| Crystal | Symmetry | Functional | Remark | Result |
|---|---|---|---|---|
| Tl2Mg3Br8 | C2/m, monoclinic | r2SCAN shifted to the HSE06 gap + spin-orbit coupling | - | long-wavelength refractive index 1.91; ε_inf 3.66; n(589 nm) 1.97; long-wavelength birefringence 0.083; birefringence at 589 nm 0.098; Abbe coefficient 22 |
| TiPtZn | P63/mmc, hexagonal | r²SCAN | - | partial DOS of Ti 3d states at E_F per eV and Ti atom 0.82; partial DOS of Pt 5d states at E_F per eV and Pt atom 0.20; partial DOS of Zn 3d states at E_F per eV and Zn atom 0.010 |
| C5H3BrO2 | P21/c, monoclinic | r2SCAN+rVV10 | - | E_form -0.24 eV atom⁻¹ |
| As2SO6 | P21212 | r2SCAN+rVV10 | - | K_0 29 GPa |
| Sc2Ti2Sn2O | I4/mmm | r²SCAN | - | plasma energy ħω_p 2.01 eV; Fermi-surface rms average of v_F 2.30 ×10⁵ m/s; ρλ 31.1 ×10⁻¹⁶ Ω m²; minimum plasma frequency 1.69 eV; ω_p,max 2.16 eV; ρλ product along the best axis 27.9 ×10⁻¹⁶ Ω m² |
| ScZr2NiCu2Ga3 | Amm2, orthorhombic | r²SCAN | - | volume 15.9 Å³/atom |
| Hf2CoRh | P4/mmm, tetragonal | r²SCAN | - | absorption cross section per particle volume (C_abs/V) for a small sphere immersed in water, 400 to 700 nm 14 μm²/μm³; absorption cross section per particle volume (C_abs/V) for a small sphere immersed in water, 700 to 1350 nm 7.3 μm²/μm³ |
| BaMg2F8 | C2/m, monoclinic | r²SCAN | - | hole eff. mass (8° from bc-plane normal) 2.0 mₑ; hole effective mass m_h* at 8° from [001] 8.9 mₑ |
| Sc3HfCo4 | Pmmm, orthorhombic | r²SCAN | - | net magnetization 0.19 μB/atom |
| TlHgO | C2/m, monoclinic | r2SCAN+rVV10 | - | occupation n_6s per Tl atom 1.6; occupied Tl 6s band center relative to the valence band maximum -4.07 eV; occupation n_6p per Tl atom 1.1; occupied Tl 6p band center relative to the valence band maximum -3.24 eV; occupation n_5d per Hg atom 9.8; occupied Hg 5d band center relative to the valence band maximum -6.92 eV |
| Ag5SiTe6 | C2/m, monoclinic | r2SCAN+rVV10 | - | spectral position of the reflectivity minimum 480 nm; reflectance R(λ_dip) 32 % |
| SrYCuTe3 | Cmcm | r2SCAN + spin-orbit coupling | - | spin-orbit-induced spin splitting in the valence band 0.00 meV; valence-band spin-splitting constant 0.00 eV Å; spin-splitting energy ΔE (CB) 0.00 meV; linear spin-splitting coefficient of the conduction band 0.00 eV Å |
| MgMnB2O5 | P-1, triclinic | r2SCAN+U shifted to the HSE06 gap | - | long-wavelength refractive index 1.69; ε_inf 2.85; n(589 nm) 1.70; long-wavelength birefringence 0.078; birefringence at 589 nm 0.081; Abbe coefficient 61 |
| Y2CBi | P63/mmc, hexagonal | r²SCAN | - | yttrium electric field gradient (V_zz) 1.76 ×10²¹ V/m²; EFG asymmetry parameter η at the Y site 0.00; carbon electric field gradient (V_zz) 0.44 ×10²¹ V/m²; EFG asymmetry parameter η at the C site 0.00; bismuth electric field gradient (V_zz) -79.1 ×10²¹ V/m²; EFG asymmetry parameter η at the Bi site 0.00 |
| YbNiGa2 | Cmcm, orthorhombic | r²SCAN | - | density of electronic states at ε_F 0.90 per eV per atom |
| CaAl2Te4 | P4/nbm | r2SCAN+rVV10 | - | G 17.1 GPa; Young's modulus E 43.3 GPa; Poisson's ratio ν 0.27; calculated density 4.59 g cm⁻³; inverse volume compressibility 30.7 GPa; universal elastic anisotropy index 1.5 |
| YMnFe4 | F-43m, cubic | r²SCAN | - | mean Bader atomic volume of yttrium 14.2 Å3; mean Bader atomic volume of manganese 15.2 Å3; mean Bader atomic volume of iron 15.1 Å3 |
| YFeB2 | Pnma, orthorhombic | r²SCAN | metallic, and in good metals electrons carry most of the heat | B/G 1.19; speed of longitudinal sound waves 6.98 km s⁻¹; transverse speed of sound 4.40 km s⁻¹; average sound velocity 4.84 km s⁻¹; Debye temperature θ_D 632 K; minimum lattice thermal conductivity 1.7 W/m·K |
| Sc12Ni5Ga | Immm, orthorhombic | r²SCAN | - | CIE 1976 lightness 78; a* value -1; b* (CIELAB color) 5; C* 5 |
| CuV2O6 (copper metavanadate) | C2/c, monoclinic | r²SCAN | - | electron mass parallel to the b-axis 3.6 mₑ; conduction-band effective mass at 5° from the normal to the (001) plane 10 mₑ; electron m* at 5° relative to the a axis 15 mₑ |
| Pd6AuAs | C2/m, monoclinic | r²SCAN | - | partial DOS of Pd 4d states at E_F per eV and Pd atom 0.49; partial DOS of Au 5d states at E_F per eV and Au atom 0.14; partial DOS of As 4s states at E_F per eV and As atom 0.11; partial DOS of As 4p states at E_F per eV and As atom 0.36 |
| NiCuP | F-43m, cubic | r²SCAN | - | average Ni Bader charge 0.22 e; average Cu Bader charge 0.33 e; average P Bader charge -0.55 e |
| C17H22N2O2 | P1 | r2SCAN+rVV10 | - | E_form -0.20 eV atom⁻¹ |
| Ta4GaC2As | P-6m2, hexagonal | r²SCAN | - | optical reflectivity R at 450 nm 48 %; optical reflectivity R at 550 nm 47 %; optical reflectivity R at 633 nm 50 %; optical reflectivity R at 650 nm 51 % |
| Rb3Dy2ErS6 | C2/m, monoclinic | r2SCAN+rVV10 | - | hole effective mass along b 0.64 mₑ; hole effective mass along the a axis 0.64 mₑ; out-of-plane hole effective mass (⊥ ab) 4.5 mₑ |
| Rb2Li14Sn3O14 | Immm, orthorhombic | r²SCAN | - | CBM effective mass 0.54 mₑ |
| Ba6MgAu2 | Immm, orthorhombic | r²SCAN | - | average Ba Bader charge 0.81 e; average Mg Bader charge -1.47 e; average Au Bader charge -1.58 e |
| TiTaRh | C2/m | r²SCAN | - | titanium electric field gradient (V_zz) 1.22 ×10²¹ V/m²; EFG asymmetry parameter η at the Ti site 0.13; absolute value of the nuclear quadrupole coupling constant of titanium 7.28 MHz; frequency of the uppermost Ti NQR line 1.56 MHz; tantalum electric field gradient (V_zz) 9.38 ×10²¹ V/m²; EFG asymmetry parameter η at the Ta site 0.03 |
| Tl4CdV5O15Cl | P4, tetragonal | r²SCAN | - | stiffness coefficient c16 1.8 GPa |
| Fr3RhH6 | Fm-3m, cubic | r²SCAN | - | average Fr Bader charge 0.79 e; average Rh Bader charge 0.18 e; average H Bader charge -0.43 e |
| ZrNiBC | P4/nmm, tetragonal | r²SCAN | - | absorption cross section per particle volume (C_abs/V) for a small sphere immersed in water, 400 to 700 nm 17 μm²/μm³; absorption cross section per particle volume (C_abs/V) for a small sphere immersed in water, 700 to 1350 nm 6.3 μm²/μm³ |
| Ag6Al | R-3, rhombohedral | r²SCAN | - | plasma energy ħω_p 7.97 eV; Fermi-surface rms average of v_F 12.4 ×10⁵ m/s; ρλ 9.88 ×10⁻¹⁶ Ω m²; minimum plasma frequency 7.53 eV; ω_p,max 8.18 eV; ρλ product along the best axis 9.40 ×10⁻¹⁶ Ω m² |